formula  case  method  remark  initial-state Zn 1s binding-energy shift (relative to its element's mean in the defect-free film) [eV]  initial-state Zn 1s binding-energy shift (relative to the same atom without the defect) [eV]
amorphous In-Ga-Zn-O (In:Ga:Zn = 1:3:2)  Zn atom (bonded to 5 O; 2.81 Å from the defect) at interstitial H (charge -1; as a hydroxyl; nearest metals Zn at 2.4 Å, Ga at 2.4 Å, In at 2.7 Å, Zn at 2.8 Å and Zn at 2.8 Å)  r2SCAN  not checked against measurements; a learned potential made the glass; metals trap two of the electrons, and in HSE06 such forms are almost never as stable as charge +1; without the cell's charged background, about 0.2 eV higher per unit of positive charge; with the core hole its sign may differ  0.10  0.07